First-principles data

compound  symmetry  system  functional  result
MgCd3S4  P-43m  -1.6% biaxial strain in the (001) plane  DFT-HSE06  density 4.150 g/cm³; mean distance to the nearest neighbour 2.484 Å; shortest distance from Mg to its first shell of neighbours 2.451 Å; longest distance from Mg to its first shell of neighbours 2.451 Å; strain normal to the (001) plane 2.216 %
Ba2CuAgGe6  Amm2  -  DFT-r2SCAN  density 6.620 g/cm³; mean distance to the nearest neighbour 2.724 Å; lattice constant a 6.515 Å; lattice constant b 6.542 Å; lattice constant c 10.38 Å; mean distance from Cu to its 5 nearest neighbours 2.510 Å